Computed values

Within the study of doping limits (r2SCAN+rVV10, against HSE06's band edges), HgGaSbTe [Pmn21] is found to have a Fermi-level limit for hole doping, measured upward from the top of the valence band of -0.01 eV.
Within the study of doping limits (r2SCAN+rVV10, against HSE06's band edges), KCuTe [P63/mmc] is found to have a Fermi-level limit for hole doping, measured upward from the top of the valence band of -1.33 eV and an n-type dopability limit below the conduction-band minimum (CBM) of 1.29 eV.
In4AsP3 [I-42m] was studied in the study of doping limits (r2SCAN, against HSE06's band edges), where its Fermi-level limit for hole doping, measured upward from the top of the valence band equals -0.45 eV, its n-type dopability limit below the conduction-band minimum (CBM) equals -1.04 eV and its higher of the two doping limits, each measured into the gap from its band edge equals -0.45 eV.
BiSbSeBr [R-3m] was studied in the study of doping limits (r2SCAN+rVV10, against HSE06's band edges), where its Fermi-level limit for hole doping, measured upward from the top of the valence band equals -0.22 eV.
SrZnOS [P63mc] was studied in the study of doping limits (r2SCAN, against HSE06's band edges), where its Fermi-level limit for hole doping, measured upward from the top of the valence band equals 0.93 eV.
LaZnPO [P4/nmm] was studied in the study of doping limits (r2SCAN, against HSE06's band edges), where its Fermi-level limit for hole doping, measured upward from the top of the valence band equals 0.06 eV and its n-type dopability limit below the conduction-band minimum (CBM) equals 0.04 eV.
Within the study of doping limits (r2SCAN+rVV10, against HSE06's band edges), HgCdTeSe [Cc] is found to have a Fermi-level limit for hole doping, measured upward from the top of the valence band of -0.27 eV, an n-type dopability limit below the conduction-band minimum (CBM) of -0.55 eV and a lower of the n-type and p-type doping limits of -0.55 eV.
Within the study of doping limits (r2SCAN, against HSE06's band edges), Ca2Ge3O8 [C2/m] is found to have a Fermi-level limit for hole doping, measured upward from the top of the valence band of 1.05 eV.
ZnIn2SnP4 [I-4] was studied in the study of doping limits (r2SCAN, against HSE06's band edges), where its Fermi-level limit for hole doping, measured upward from the top of the valence band equals 0.36 eV and its n-type dopability limit below the conduction-band minimum (CBM) equals 0.132 eV.
AlSe [R-3m] was studied in the study of doping limits (r2SCAN+rVV10, against HSE06's band edges), where its Fermi-level limit for hole doping, measured upward from the top of the valence band equals -0.30 eV.
ZnAlON [Pmc21] was studied in the study of doping limits (r2SCAN, against HSE06's band edges), where its Fermi-level limit for hole doping, measured upward from the top of the valence band equals 1.59 eV.
NdTa3O9 [P21/m] was studied in the study of doping limits (r2SCAN, against HSE06's band edges), where its Fermi-level limit for hole doping, measured upward from the top of the valence band equals 2.22 eV.
MgZrN2 [R-3m] was studied in the study of doping limits (r2SCAN, against HSE06's band edges), where its Fermi-level limit for hole doping, measured upward from the top of the valence band equals 1.39 eV, its n-type dopability limit below the conduction-band minimum (CBM) equals -0.19 eV and its higher of the two doping limits, each measured into the gap from its band edge equals 1.39 eV.
Within the study of doping limits (r2SCAN, against HSE06's band edges), Mg2ZnO3 [Immm] is found to have a Fermi-level limit for hole doping, measured upward from the top of the valence band of 0.29 eV, an n-type dopability limit below the conduction-band minimum (CBM) of 0.91 eV and a lower of the n-type and p-type doping limits of 0.29 eV.
Within the study of doping limits (r2SCAN+rVV10, against HSE06's band edges), Mg3ZnS4 [Pmn21] is found to have a Fermi-level limit for hole doping, measured upward from the top of the valence band of 0.32 eV, an n-type dopability limit below the conduction-band minimum (CBM) of 0.30 eV and a higher of the two doping limits, each measured into the gap from its band edge of 0.32 eV.
AgGe2Te3 [P-1] was studied in the study of doping limits (r2SCAN+rVV10, against HSE06's band edges), where its Fermi-level limit for hole doping, measured upward from the top of the valence band equals -0.03 eV, its n-type dopability limit below the conduction-band minimum (CBM) equals 0.48 eV and its lower of the n-type and p-type doping limits equals -0.03 eV.
NaCaBN2 [Pnma] was studied in the study of doping limits (r2SCAN, against HSE06's band edges), where its Fermi-level limit for hole doping, measured upward from the top of the valence band equals 1.30 eV, its n-type dopability limit below the conduction-band minimum (CBM) equals 0.25 eV and its higher of the two doping limits, each measured into the gap from its band edge equals 1.30 eV.
Within the study of doping limits (r2SCAN+rVV10, against HSE06's band edges), CdSnSbP [Cc] is found to have a Fermi-level limit for hole doping, measured upward from the top of the valence band of -0.08 eV and an n-type dopability limit below the conduction-band minimum (CBM) of -0.28 eV.
MgZn4Te5 [I-4] was studied in the study of doping limits (r2SCAN+rVV10, against HSE06's band edges), where its Fermi-level limit for hole doping, measured upward from the top of the valence band equals -0.28 eV and its n-type dopability limit below the conduction-band minimum (CBM) equals 0.538 eV.
Within the study of doping limits (r2SCAN+rVV10, against HSE06's band edges), Cu2MgIn2S5 [C2221] is found to have a Fermi-level limit for hole doping, measured upward from the top of the valence band of 0.40 eV, an n-type dopability limit below the conduction-band minimum (CBM) of 0.35 eV and a lower of the n-type and p-type doping limits of 0.35 eV.
CsSnIO6 [P312] was studied in the study of doping limits (r2SCAN+rVV10, against HSE06's band edges), where its Fermi-level limit for hole doping, measured upward from the top of the valence band equals 0.89 eV.
Tl2Ca3Cl8 [C2/m] was studied in the study of doping limits (r2SCAN, against HSE06's band edges), where its Fermi-level limit for hole doping, measured upward from the top of the valence band equals 0.93 eV.
Within the study of doping limits (r2SCAN, against HSE06's band edges), AgZn2BO4 [I-42m] is found to have a Fermi-level limit for hole doping, measured upward from the top of the valence band of 0.22 eV and an n-type dopability limit below the conduction-band minimum (CBM) of 1.20 eV.
PrTa3O9 [P21/m] was studied in the study of doping limits (r2SCAN, against HSE06's band edges), where its Fermi-level limit for hole doping, measured upward from the top of the valence band equals 1.05 eV and its n-type dopability limit below the conduction-band minimum (CBM) equals -0.27 eV.
InAl2N3 [P63mc] was studied in the study of doping limits (r2SCAN, against HSE06's band edges), where its Fermi-level limit for hole doping, measured upward from the top of the valence band equals 1.26 eV, its n-type dopability limit below the conduction-band minimum (CBM) equals -0.93 eV and its higher of the two doping limits, each measured into the gap from its band edge equals 1.26 eV.
Zn3Ga2Ge3N8 [P-4] was studied in the study of doping limits (r2SCAN, against HSE06's band edges), where its Fermi-level limit for hole doping, measured upward from the top of the valence band equals 1.74 eV, its n-type dopability limit below the conduction-band minimum (CBM) equals 0.38 eV and its higher of the two doping limits, each measured into the gap from its band edge equals 1.74 eV.
ZnAlPS [Pmn21] was studied in the study of doping limits (r2SCAN+rVV10, against HSE06's band edges), where its Fermi-level limit for hole doping, measured upward from the top of the valence band equals 0.72 eV and its n-type dopability limit below the conduction-band minimum (CBM) equals 0.66 eV.
Pb2ZrTiO6 [P4mm] was studied in the study of doping limits (r2SCAN, against HSE06's band edges), where its Fermi-level limit for hole doping, measured upward from the top of the valence band equals 0.95 eV and its n-type dopability limit below the conduction-band minimum (CBM) equals 0.91 eV.
Within the study of doping limits (r2SCAN+rVV10, against HSE06's band edges), Bi3SbTe6 [R3m] is found to have a Fermi-level limit for hole doping, measured upward from the top of the valence band of -0.18 eV and an n-type dopability limit below the conduction-band minimum (CBM) of 0.062 eV.
Cs2GeTe3O12 [R-3m] was studied in the study of doping limits (r2SCAN, against HSE06's band edges), where its Fermi-level limit for hole doping, measured upward from the top of the valence band equals 1.99 eV.
Within the study of doping limits (r2SCAN+rVV10, against HSE06's band edges), CuRhSnS4 [P4122] is found to have a Fermi-level limit for hole doping, measured upward from the top of the valence band of -0.09 eV and an n-type dopability limit below the conduction-band minimum (CBM) of 0.20 eV.
Ag2HgGeSe4 [I-4] was studied in the study of doping limits (r2SCAN+rVV10, against HSE06's band edges), where its Fermi-level limit for hole doping, measured upward from the top of the valence band equals 0.27 eV and its n-type dopability limit below the conduction-band minimum (CBM) equals -0.074 eV.